Computed values

[Cr(C<sub>6</sub>H<sub>6</sub>O<sub>7</sub>)(H<sub>2</sub>O)<sub>4</sub>]⁺(aq), octahedral, quartet, ligand bound by 1 alcohol O and 1 carboxyl O, protonated at carboxyl O ×2; ligand, in any protonation state: citrate by ωB97M-V/SMD//B3LYP-D4 with no outer waters => net atomic charge of chromium from intrinsic atomic orbitals 1.52 e, net IAO charge of the citrate ligand -1.10 e, average H2O ligand charge (IAO) 0.15 e, IAO charge on the most positive H 0.445 e, Cr spin population 2.91
[Cr(C<sub>3</sub>H<sub>2</sub>O<sub>4</sub>)(OH)(H<sub>2</sub>O)<sub>3</sub>] dissolved in water, octahedral, quartet, ligand bound by 2 carboxyl O; ligand, in any protonation state: malonate by ωB97M-V/SMD//B3LYP-D4 with no outer waters => net atomic charge of chromium from intrinsic atomic orbitals 1.51 e, intrinsic-atomic-orbital partial charge of the malonate ligand -1.40 e, average H2O ligand charge (IAO) 0.16 e, partial charge on the hydroxide ligand from intrinsic atomic orbital analysis -0.58 e, IAO charge on the most positive H 0.442 e, Cr spin population 2.90
[CrO<sub>2</sub>(C<sub>3</sub>H<sub>3</sub>O<sub>4</sub>)(OH)] dissolved in water, tetrahedral, singlet, ligand bound by 1 carboxyl O, protonated at carboxyl O; ligand, in any protonation state: malonate by ωB97M-V/SMD//B3LYP-D4 with no outer waters => net atomic charge of chromium from intrinsic atomic orbitals 1.49 e, intrinsic-atomic-orbital partial charge of the malonate ligand -0.43 e, average net charge per oxo ligand from IAO population analysis -0.41 e, partial charge on the hydroxide ligand from intrinsic atomic orbital analysis -0.24 e, IAO charge on the most positive H 0.443 e